DFT results

When AuAg2In3 (Fmm2) is calculated with MACE-MPA-0 (machine-learned potential) (remark: without LO-TO splitting), the maximum zone-center phonon frequency (no LO-TO splitting) is 164 cm⁻¹.
When ZnSiN2 (R3m) (on the lattice of ZnGeN2) is calculated with GGA-PBE (remark: without LO-TO splitting), the maximum zone-center phonon frequency (no LO-TO splitting) is 904 cm⁻¹.
We ran MACE-MPA-0 (machine-learned potential) on rhombohedral O8Si3Sn (R3m) (remark: without LO-TO splitting) and found that its maximum zone-center phonon frequency (no LO-TO splitting) is 1196 cm⁻¹.
When rhombohedral As2Sn2Sr (R-3m) ((0001)-plane biaxial strain: -0.8%) is calculated with revPBE+D3(BJ) (remark: without LO-TO splitting), the maximum zone-center phonon frequency (no LO-TO splitting) is 200 cm⁻¹.